We ran GGA-PBEsol on Si_Ga (next to 1 Ga, 1 S and 2 Te) in a sheet of ordered GaTe₀.₅S₀.₅ (1 in 16) (remark: doubtful) and found that its work function is 3.7 eV.
We ran r2SCAN+D3(BJ) on v_Se⁰ in Pt1 S1 Se1 (No. 164) (24-atom cell) and found that its density of states within about 0.4 eV of the Fermi energy is 0.228 states/eV per atom.
We ran EAM (force field) on PtNi₂Cu₃ intermetallic (No. 187) and found that its volume is 12 Å^3/atom.
When barium rhodium gold nitride (Ba₂RhAuN) (No. 123) is calculated with LAK, the density of states within about 0.4 eV of the Fermi energy is 0.418 states/eV per atom.
When CaYRh2 (P4/mmm) is calculated with r2SCAN meta-GGA, the unit-cell edge length a is 3.402 angstrom and the lattice parameter c is 6.859 angstrom.
When the (001) surface plane of yttrium scandium nitride (YScN₂) (No. 141) (13.9 Å film) is calculated with r2SCAN meta-GGA, the ionization potential is 3.4 eV.
When Al2 Ga1 Hf3 Pd1 Rh2 (No. 38) is calculated with r2SCAN meta-GGA, the density of states within about 0.2 eV of the Fermi energy is 0.432 states/eV per atom.
We ran SG4 on the (112̄0) Br6 Cs1 Ge1 Sc1 surface (No. 149) (14.0 Å film) and found that its ionization potential is 6.3 eV.